Computed values

## cubic BP(110) with a cubic Au(111) overlayer, coincidence cell 2
r²SCAN+rVV10 results
remark: this method failed a lab check: work of separation
work of separation: 1.96 J/m^2

## cubic Si(111) with a tetragonal Ti$_5$Si$_4$(001) overlayer
r²SCAN+rVV10 results
shortest interatomic distance across the interface: 2.37 angstrom
dipole potential step across the interface: -1.08 eV

## hexagonal WS$_2$(0001) with a hexagonal Cr$_2$AlC(0001) overlayer
r²SCAN+rVV10 results
shortest interatomic distance across the interface: 2.26 angstrom
dipole potential step across the interface: 0.209 eV

## hexagonal InGaO$_3$(11$\bar{2}$0) with a tetragonal Ta$_2$B(001) overlayer
r²SCAN+rVV10 results
shortest interatomic distance across the interface: 2.02 angstrom
dipole potential step across the interface: 1.15 eV

## orthorhombic SnS(100) on trigonal CaMg$_2$Bi$_2$(10$\bar{1}$1)
r²SCAN+rVV10 with HSE06 band edges results
valence band offset (SnS relative to CaMg$_2$Bi$_2$): -1.27 eV
conduction band offset (SnS relative to CaMg$_2$Bi$_2$): -0.615 eV

## monoclinic As$_2$Te$_3$(201) with an orthorhombic CsS(011) overlayer
r²SCAN+rVV10 results
work of separation: 0.202 J/m^2
shortest interatomic distance across the interface: 3.55 angstrom
dipole potential step across the interface: -1.23 eV

## hexagonal Al$_5$C$_3$N(0001) on monoclinic ScAl$_3$N$_4$(010) [wurtzite (11-20)]
r²SCAN+rVV10 with HSE06 band edges results
valence band offset (Al$_5$C$_3$N relative to ScAl$_3$N$_4$): 1.14 eV
conduction band offset (Al$_5$C$_3$N relative to ScAl$_3$N$_4$): -1.60 eV

## tetragonal BaO$_2$(001) with a TaN(10$\bar{1}$1) (P$\bar{6}$2m) overlayer
r²SCAN+rVV10 results
remark: this method failed a lab check: work of separation
work of separation: 4.24 J/m^2